Calculated properties

1. ordered AlP₀.₆Sb₀.₄ [I-4m2, no. 119]: DFT-r2SCAN hole conductivity effective mass (directional harmonic mean) 0.286 m₀
2. CdHgZnS₃ [P3m1, no. 156]: DFT-PBE hole conductivity effective mass (directional harmonic mean) 0.197 m₀, isotropic shear modulus μ (Hill approximation) 19.53 GPa, polycrystalline Young's modulus (Hill) 52.51 GPa, elastic stiffness coefficient c11 84.12 GPa, elastic stiffness coefficient c12 41.21 GPa